DFT results

Formula; Case; Theory; Remark; Solute segregation energy to the energetically preferred site from a substitutional site in bulk CoSi2 (negative if bound) [eV]
Si substituting for Co at the Σ9 (221)[1-10] symmetric tilt grain boundary in fluorite CoSi2; interface area per antisite atom A = 1.27 nm²; r2SCAN meta-GGA; not checked against measurements; -0.22